Calculated properties

cubic Na2CuTlF6 [Fm-3m] | DFT-r2SCAN | calculated E_gap 0.0 eV
trigonal TaMoSi2C4 [P3m1] | DFT-HSE06 | calculated E_gap 0.0 eV
Sr2BO3Br [P321] | DFT-HSE06 | calculated E_gap 4.0 eV
cubic TaFe4Au [F-43m] | PBEsol+SOC | calculated E_gap 0.0 eV
rhombohedral KBe2BO3Br2 [R32] | SCAN | calculated E_gap 5.4 eV
zinc aluminate spinel | evGW0@PBEsol | calculated E_gap 6.9 eV
hexagonal ordered Zr1.5Ti1.5Pb [P-6m2] | DFT-PBEsol | calculated E_gap 0.0 eV
KTlAu2I4 [I222], -2.4% biaxial strain in the (010) plane | DFT-r2SCAN | calculated E_gap 2.7 eV